DFT results

Ti2Ba3O7 [I4/mmm] by r²SCAN -> density 6.01 g/cm³, energy above competing phases 8 meV/atom, cohesive energy 6.26 eV/atom
Fe5Ge2 [R-3m] by r2SCAN+rVV10 -> density 8.30 g/cm³, energy above competing phases 46 meV/atom, cohesive energy 4.72 eV/atom, states at Fermi level 0.44 per eV per atom
FeAcO3 [Pm-3m] by r2SCAN+U -> density 8.71 g/cm³, energy above competing phases 11 meV/atom
Ca8As5Br [I-4] by r2SCAN+rVV10 -> density 3.62 g/cm³, energy above competing phases -12 meV/atom, cohesive energy 3.98 eV/atom
CoGa2O4 [Fd-3m] by r2SCAN+U -> density 5.98 g/cm³, energy above competing phases -50 meV/atom
Mn2Pd9Bi [P4/mmm] by r²SCAN -> density 11.30 g/cm³, energy above competing phases 6 meV/atom, cohesive energy 4.12 eV/atom, states at Fermi level 0.63 per eV per atom
VBa3O5 [I4/mcm] by r2SCAN+U -> density 5.74 g/cm³, energy above competing phases -7 meV/atom
KBPO4F [Cc] by r²SCAN -> density 2.64 g/cm³, energy above competing phases -38 meV/atom, cohesive energy 5.50 eV/atom
Cr2IrB2 [Pnnm] by r²SCAN -> density 10.65 g/cm³, energy above competing phases 33 meV/atom, cohesive energy 5.64 eV/atom, states at Fermi level 0.57 per eV per atom
Pt3Ca2O8 [R-3m] by r²SCAN -> density 7.67 g/cm³, energy above competing phases -19 meV/atom, cohesive energy 4.92 eV/atom
Ti5CO2N2 [R-3m] by r²SCAN -> density 5.30 g/cm³, energy above competing phases 45 meV/atom, cohesive energy 6.71 eV/atom, states at Fermi level 0.51 per eV per atom
Sn4Mn [I4/mmm], non-spin-polarized by r2SCAN+rVV10 -> density 7.67 g/cm³, cohesive energy 3.26 eV/atom, states at Fermi level 0.332 per eV per atom
Pr2C2Te [C2/c] by r²SCAN -> density 6.22 g/cm³, energy above competing phases -63 meV/atom, states at Fermi level 0.24 per eV per atom
Th4PS3 [Pm-3m] by r²SCAN -> density 9.17 g/cm³, energy above competing phases 5 meV/atom, cohesive energy 6.48 eV/atom, states at Fermi level 0.54 per eV per atom
SrCa3Pt [Cmmm] by r²SCAN -> density 3.79 g/cm³, energy above competing phases 33 meV/atom, cohesive energy 3.23 eV/atom, states at Fermi level 0.68 per eV per atom
T1-Mo5Si3 by r²SCAN -> density 8.23 g/cm³, energy above competing phases -28 meV/atom, cohesive energy 5.67 eV/atom, states at Fermi level 0.50 per eV per atom [lab value: density 8.24 g/cm³ (tetragonal)]